First-principles data

| crystal | symmetry | system | theory | remark | result |
|---|---|---|---|---|---|
| CuAsP | P21/c | - | r2SCAN | without LO-TO splitting | highest optical phonon frequency at Γ 373 cm^-1 |
| Ti2NbB4 | Immm | - | phonons alone in r²SCAN, at 300 K | - | electron λ_mfp (300 K, r2SCAN) 12.4 nm |
| KCu2Te2 | I4/mmm | - | PBEsol | - | ΔHf -0.39 eV/atom |
| In6Te2Se7 | Cm | - | HSE06 | - | calculated bandgap energy 1.64 eV |
| KTe | P-62m | - | r2SCAN | - | ΔHf -1.02 eV/atom |
| Li2PdCl4 | C2/m | - | r2SCAN | - | calculated bandgap energy 1.05 eV |
| Mg2SnO4 | Cmmm | - | HSE06 | - | ΔHf -2.22 eV/atom |
| LiMnS2 | P4/mmm | - | r2SCAN | - | r.m.s. velocity on the Fermi surface 5.50 10⁵ m/s; majority-minus-minority spin difference in the squared Drude plasma frequency Δ(ω_p²) 16.5 eV² |
| AgAlSiTe4 | I-4 | - | r²SCAN+rVV10 | - | density 5.26 g/cm^3; signed distance to the hull of all other phases (positive above) -7 meV/atom; cohesive energy 3.38 eV/atom |
| RhH2 | P63mc | - | isotropic Eliashberg theory in PBEsol | - | Tc (isotropic Migdal–Eliashberg) 0.1 K |
| K4Cu2Te5 | Imm2 | compare: mixture | PBEsol | - | volume calculated with the PBEsol functional 31.41 Å³/atom; PBEsol formation enthalpy ΔHf at 0 K -0.605 eV/atom |
| CaCuO2 | P4/mmm | - | r²SCAN+rVV10 | - | net magnetic moment μ 0.00 Bohr magnetons per atom |
| Re3B4C | P63/mmc | - | LDA | - | attenuation length at a wavelength of 30.4 nm from time-dependent DFT 41.9 nm; attenuation length at a wavelength of 58.4 nm from time-dependent DFT 5.1 nm; reflectivity at 30.4 nm (TDDFT) 0.85 %; reflectivity at 58.4 nm (TDDFT) 43.2 % |
| Cu2In3Pb | Pmma | - | a learned potential, at 300 K with vibrations, on a structure that the potential relaxed and DFT didn't | - | MLIP atomic volume at room temperature with phonon contributions 21.87 Å³/atom |
| Cu3TiTe4 | P-43m | - | r2SCAN | - | intrinsic resistivity at 300 K 125.6 micro-ohm cm |
| Os2Pd2Be3 | I4/mmm | - | r2SCAN | - | net magnetic moment μ 0.00 Bohr magnetons per atom |
| KNaTa2O6 | R3m | - | r2SCAN | - | net magnetic moment μ 0.00 Bohr magnetons per atom |
| tetragonal LiInO2 | - | - | PBE, of the electrons alone | - | refr. index 2.114; birefringence magnitude 0.006 |
| CuSi2P3 | Cc | - | HSE06 | - | net magnetic moment μ 0.00 Bohr magnetons per atom |
| SrPt2Si2 | P4/nmm | - | r²SCAN+rVV10 | - | density 9.78 g/cm^3; signed distance to the hull of all other phases (positive above) 5 meV/atom; cohesive energy 5.73 eV/atom; D(EF) 0.41 per eV per atom |
| ZrVO3(PO4) | P21/c | - | r2SCAN | - | high-frequency dielectric constant ε∞ 2.88; lowest optical phonon frequency 37 cm^-1; wavenumber of the highest vibrational mode at the Brillouin zone center with TO–LO splitting 1217 cm^-1; largest principal refractive index 1.72; largest principal Born effective charge of Zr 6.66 e |
| I-AuBr | - | temperature: 300, carriers: electrons, doping: 19 | r²SCAN's bands with HSE06's correction to the gap (with spin-orbit coupling) | - | calculated SOC-corrected band gap 2.29 eV |
| NaLaO2 | R-3m | element: Na | r²SCAN, harmonic | - | lowest Γ-point optical phonon frequency (r2SCAN, negative if imaginary) 103 cm^-1; maximum Γ-point phonon frequency ω_max (r²SCAN, no non-analytic term correction) 425 cm^-1; minimum r2SCAN phonon frequency at cell-doubling zone-boundary points (negative if imaginary) 33 cm^-1; phonon ω_min (r2SCAN, negative if imaginary, else 0) 0 cm^-1; upper limit of the r2SCAN phonon spectrum 515 cm^-1; ⟨ωph⟩ (r2SCAN) 226 cm^-1 |
| SrMg2N2 | P-3m1 | - | r²SCAN+rVV10 | - | m*_DOS,e 1.04 m0; electron effective mass in the lightest direction 0.40 m0; m*e along the heaviest axis 0.83 m0; vertical energy gap from the conduction band edge to the next band up 2.21 eV; hole DOS mass 3.33 m0; smallest principal effective mass of holes 1.27 m0 |